First-principles data

Q: What does ωB97M-V/SMD//B3LYP-D4 give for the first intermediate of H2O2-mediated aqueous oxidation of the Ga-P bond in Ga(OH)2(H2O)-PH2, a cluster representing GaP (no further explicit waters, etchant at 1 mol/L, multistep oxidation; at this point: with the bond whole and a new group other than water on the metal)?
A: The Wiberg index of the scissile Ga–P bond to the leaving group is 0.96, the IAO partial charge of the central Ga is 1.10 e and the IAO-derived partial atomic charge on the P being displaced is -0.21 e.

Task: estimate the ωB97M-V/SMD//B3LYP-D4 result for TS3 (Ga(OH)2(H2O)-PH2 + H3PO4, Ga–P cleavage path, GaP cluster model, aq.) (6 further explicit waters, etchant at 1 mol/L, a path on which the metal first binds the new group; at this point: Ga-P breaks).
Answer: Wiberg index of the scissile Ga–P bond to the leaving group 0.23, IAO partial charge of the central Ga 1.26 e and IAO-derived partial atomic charge on the P being displaced 0.14 e

Task: estimate the ωB97M-V/SMD//B3LYP-D4 result for the second saddle point on the aqueous H2O2 oxidation pathway of the Ga-P bond of Ga(OH)2(H2O)-PH2, a cluster model of GaP (2 further explicit waters, etchant at 1 mol/L, multistep oxidation; at this point: 2 H transfers).
Answer: Wiberg index of the scissile Ga–P bond to the leaving group 0.76, IAO partial charge of the central Ga 1.15 e and IAO-derived partial atomic charge on the P being displaced -0.01 e